| Crystal | Space group | Case | Theory | Remark | Result |
|---|---|---|---|---|---|
| F-terminated m-ZrO₂(1̄11) (18.0 F nm⁻²) | - | reaction Zr* + 4 F* + 2 Hacac(g) → Zr vacancy + ZrF2(acac)2(g) + 2 HF(g) at a top Zr atom (originally bonded to already come out onto the surface, 6.4 Å from its site, and has 6 F), surface: rebuilt, cell area: 1.33 nm² | ωB97M-V//r2SCAN+rVV10 | r2SCAN+rVV10 missed its lab check on which materials etch; the surface has many rebuilt forms, and lower ones may exist; the surface is metastable, as it has a lower form | overall ΔE per removed atom 1.93 eV |
| unsupported (001) thin film of β-phase (C2/m) Ga₂O₃ with a thickness of 6 cation layers | - | 12.2 × 3.0 × 5.8 Å cell setting, 2×1 lateral supercell, uptake of 2 HF per 37 Å² of each surface | LDA on r2SCAN+rVV10 geometries | not checked against measurements; sensitive to the arrangement of H | absolute vacuum-level difference between the two surfaces 0.00 eV |
| initially bare Ru(0001), then modified (added H: 4.0 per nm²) | - | recoil ejection of H from the surface, kick along the outward normal to the H atom, which has 3 H-Ru bonds to the surface and is outermost, 0.76 nm² cell at 0 K, one trajectory after a recoil of 3.101 eV | r2SCAN molecular dynamics | - | attractive force drawing H back to the surface after 2.28 fs 1.78 eV/Å; attractive force drawing H back to the surface after 4.98 fs 2.02 eV/Å; attractive force drawing H back to the surface after 8.82 fs 1.07 eV/Å; attractive force drawing H back to the surface after 13.66 fs 0.46 eV/Å |
| bond-breaking step that turns adsorbed HfHCl into adsorbed HfCl plus hydrogen adatom on Hf/N-terminated HfN(100) | - | - | harmonic transition-state theory on optB88-vdW//rev-vdW-DF2 | the same calculation in rev-vdW-DF2 missed its lab check on barriers | log10(k_1/s⁻¹), forward step, T = 200 °C -1.0; log10(k_1/s⁻¹), forward step, T = 300 °C 1.6; log10(k_1/s⁻¹), forward step, T = 400 °C 3.3 |
| precursor complex for the gas-phase ZrCl₄ + SiF₂ → Zr(SiClF₂)Cl₃ insertion | - | multiplicity = 1 | PBE0-D3(BJ)//ωB97X-D3(BJ) | not checked against measurements | relative enthalpy at 298 K (vs. separated reactants) -35.9 kJ/mol |
| Si(100)-(2×1), with one H on each dimer atom | - | ordered monolayer of the alkene C13H24 (Si-H* + R-CH=CH2 → Si-CH2CH2R*, R = undec-10-enyl), 3.38 molecules per nm², 2 per cell | BEEF-vdW on rev-vdW-DF2 geometries | this kind of calculation missed its lab check; such changes were mostly too negative | work function shift relative to the uncoated surface, from the vacuum potential step in the absence of band bending -0.54 eV |
| diamond-cubic Ge | Fd-3m | Hf on Ge's site, neutral, Hf relaxed off the site, like an interstitial beside a vacancy, 1e20 defects/cm³ | r2SCAN + T-matrix and Boltzmann transport | this method missed its lab check; rough, as its electronic state depends on the k-points | average inverse relaxation time for phonon-defect scattering at 0.5 THz 0.77 ns⁻¹; average inverse relaxation time for phonon-defect scattering at 1 THz 55 ns⁻¹; average inverse relaxation time for phonon-defect scattering at 1.5 THz 150 ns⁻¹; average inverse relaxation time for phonon-defect scattering at 2 THz 96 ns⁻¹; average inverse relaxation time for phonon-defect scattering at 3 THz 150 ns⁻¹; average inverse relaxation time for phonon-defect scattering at 4 THz 170 ns⁻¹ |
| Li₂Sb | P6̄2c | r2SCAN-optimized geometry | LAK + Boltzmann transport with a constant mean free path | the same calculation in r2SCAN missed its lab check; may not be converged; so anisotropic that a polycrystal's value can lie far from the mean | effective carrier density derived from the magnitude of the averaged Hall coefficient at 295 K 0.572 ×10²² cm⁻³; Hall mobility at 295 K normalized to a 1 nm mean free path 1.86 cm2/V·s |